Calculated properties

compound; case; functional; remark; result
Sb on Si's site near the interface of SiO2 on Si(001) (model 3); 1.2 Å into the amorphous SiO2 from interface 2, at a site bonded to 4 O; HSE06; "one site in one model; this method missed its lab check"; isotropic 29Si hyperfine splitting constant of the atom bearing the most spin density, in the 0 charge state -437.0 MHz
Si vacancy near the interface of a HfO2/SiO2 stack on Si(110); 4.4 Å into the Si from interface 4, the lower (110) face of Si against SiO2, at a site bonded to 4 Si; HSE06; "one site in one model; this method missed its lab check"; isotropic 29Si hyperfine splitting constant of the atom bearing the most spin density, in the -1 charge state -358.7 MHz